Simulation summary

scalar-relativistic ωB97M-V run on pair of neutral Ge and Ir atoms in vacuum, collision: head-on, energy: CM frame, electronic state: lowest found (remark: not checked against measurements; lacks spin-orbit coupling, which matters here) finished: distance of closest approach r_0 at E = 1 eV = 1.731 Å, distance of closest approach r_0 at E = 3 eV = 1.676 Å, distance of closest approach r_0 at E = 10 eV = 1.551 Å, distance of closest approach r_0 at E = 30 eV = 1.372 Å, distance of closest approach r_0 at E = 100 eV = 1.133 Å, distance of closest approach r_0 at E = 300 eV = 0.901 Å
scalar-relativistic r2SCAN run on an isolated pair of neutral F and Fe atoms, lowest electronic state found, head-on collision, by centre-of-mass energy (remark: not checked against measurements) finished: distance of closest approach r_0 at E = 1000 eV = 0.3916 Å, distance of closest approach r_0 at E = 3000 eV = 0.2454 Å
scalar-relativistic Hartree-Fock run on pair of neutral Li and Mn atoms in vacuum, collision: head-on, energy: CM frame, electronic state: lowest found (remark: not checked against measurements) finished: distance of closest approach r_0 at E = 1 eV = 2.202 Å, distance of closest approach r_0 at E = 3 eV = 1.764 Å, distance of closest approach r_0 at E = 10 eV = 1.239 Å, distance of closest approach r_0 at E = 30 eV = 0.899 Å, distance of closest approach r_0 at E = 100 eV = 0.627 Å, distance of closest approach r_0 at E = 300 eV = 0.4197 Å
scalar-relativistic CCSD(T) run on pair of neutral Se and Pb atoms in vacuum, collision: head-on, energy: CM frame, electronic state: lowest found (remark: not checked against measurements; lacks spin-orbit coupling, which matters here) finished: distance of closest approach r_0 at E = 1 eV = 1.875 Å, distance of closest approach r_0 at E = 3 eV = 1.813 Å, distance of closest approach r_0 at E = 10 eV = 1.669 Å, distance of closest approach r_0 at E = 30 eV = 1.464 Å, distance of closest approach r_0 at E = 100 eV = 1.194 Å
scalar-relativistic MP2 run on pair of neutral Mn and Nb atoms in vacuum, collision: head-on, energy: CM frame, electronic state: lowest found (remark: not checked against measurements; less sure, as one determinant describes the pair poorly; far from CCSD(T), as second order isn't enough) finished: distance of closest approach r_0 at E = 1 eV = 1.356 Å, distance of closest approach r_0 at E = 3 eV = 1.337 Å, distance of closest approach r_0 at E = 10 eV = 1.281 Å, distance of closest approach r_0 at E = 30 eV = 1.170 Å
scalar-relativistic r2SCAN run on pair of neutral V and Ni atoms in vacuum, collision: head-on, energy: CM frame, electronic state: lowest found (remark: not checked against measurements; r2SCAN's free V atom has a configuration that isn't the lowest in CCSD(T)) finished: distance of closest approach r_0 at E = 1 eV = 1.553 Å, distance of closest approach r_0 at E = 3 eV = 1.464 Å, distance of closest approach r_0 at E = 10 eV = 1.305 Å, distance of closest approach r_0 at E = 30 eV = 1.126 Å, distance of closest approach r_0 at E = 100 eV = 0.907 Å, distance of closest approach r_0 at E = 300 eV = 0.703 Å
scalar-relativistic MP2 run on pair of neutral Mo and Ru atoms in vacuum, collision: head-on, energy: CM frame, electronic state: lowest found (remark: not checked against measurements; less sure, as one determinant describes the pair poorly) finished: distance of closest approach r_0 at E = 100 eV = 1.108 Å
scalar-relativistic ωB97M-V run on an isolated pair of neutral Li and Se atoms, lowest electronic state found, head-on collision, by centre-of-mass energy (remark: not checked against measurements) finished: distance of closest approach r_0 at E = 1 eV = 1.528 Å, distance of closest approach r_0 at E = 3 eV = 1.419 Å, distance of closest approach r_0 at E = 10 eV = 1.204 Å, distance of closest approach r_0 at E = 30 eV = 0.934 Å, distance of closest approach r_0 at E = 100 eV = 0.667 Å, distance of closest approach r_0 at E = 300 eV = 0.4675 Å
scalar-relativistic ωB97M-V run on an isolated pair of neutral Cu and I atoms, lowest electronic state found, head-on collision, by centre-of-mass energy (remark: not checked against measurements) finished: distance of closest approach r_0 at E = 1000 eV = 0.636 Å, distance of closest approach r_0 at E = 3000 eV = 0.4567 Å
scalar-relativistic PBE0 run on an isolated pair of neutral Fe and Mo atoms, lowest electronic state found, head-on collision, by centre-of-mass energy (remark: not checked against measurements) finished: distance of closest approach r_0 at E = 1 eV = 1.783 Å, distance of closest approach r_0 at E = 3 eV = 1.568 Å, distance of closest approach r_0 at E = 10 eV = 1.390 Å, distance of closest approach r_0 at E = 30 eV = 1.213 Å, distance of closest approach r_0 at E = 100 eV = 0.995 Å, distance of closest approach r_0 at E = 300 eV = 0.795 Å
scalar-relativistic CCSD(T) run on pair of neutral Ni and Hg atoms in vacuum, collision: head-on, energy: CM frame, electronic state: lowest found (remark: not checked against measurements) finished: distance of closest approach r_0 at E = 1 eV = 2.089 Å, distance of closest approach r_0 at E = 30 eV = 1.408 Å, distance of closest approach r_0 at E = 100 eV = 1.133 Å, distance of closest approach r_0 at E = 300 eV = 0.889 Å
scalar-relativistic MP2 run on pair of neutral F and Re atoms in vacuum, collision: head-on, energy: CM frame, electronic state: lowest found (remark: not checked against measurements) finished: distance of closest approach r_0 at E = 300 eV = 0.695 Å, distance of closest approach r_0 at E = 1000 eV = 0.497 Å, distance of closest approach r_0 at E = 3000 eV = 0.3396 Å
scalar-relativistic LDA run on an isolated pair of neutral N and Y atoms, lowest electronic state found, head-on collision, by centre-of-mass energy (remark: not checked against measurements) finished: distance of closest approach r_0 at E = 1000 eV = 0.4127 Å, distance of closest approach r_0 at E = 3000 eV = 0.2656 Å
scalar-relativistic ωB97M-V run on pair of neutral Rb and Sb atoms in vacuum, collision: head-on, energy: CM frame, electronic state: lowest found (remark: not checked against measurements) finished: distance of closest approach r_0 at E = 1 eV = 2.445 Å, distance of closest approach r_0 at E = 3 eV = 2.184 Å, distance of closest approach r_0 at E = 10 eV = 1.856 Å, distance of closest approach r_0 at E = 30 eV = 1.554 Å, distance of closest approach r_0 at E = 100 eV = 1.223 Å, distance of closest approach r_0 at E = 300 eV = 0.943 Å
scalar-relativistic r2SCAN run on pair of neutral B and C atoms in vacuum, collision: head-on, energy: CM frame, electronic state: lowest found (remark: not checked against measurements) finished: distance of closest approach r_0 at E = 1000 eV = 0.1766 Å, distance of closest approach r_0 at E = 3000 eV = 0.0878 Å
scalar-relativistic LDA run on pair of neutral Se and Ta atoms in vacuum, collision: head-on, energy: CM frame, electronic state: lowest found (remark: not checked against measurements; lacks spin-orbit coupling, which matters here) finished: distance of closest approach r_0 at E = 1 eV = 1.714 Å, distance of closest approach r_0 at E = 3 eV = 1.672 Å, distance of closest approach r_0 at E = 10 eV = 1.565 Å, distance of closest approach r_0 at E = 30 eV = 1.393 Å, distance of closest approach r_0 at E = 100 eV = 1.139 Å, distance of closest approach r_0 at E = 300 eV = 0.902 Å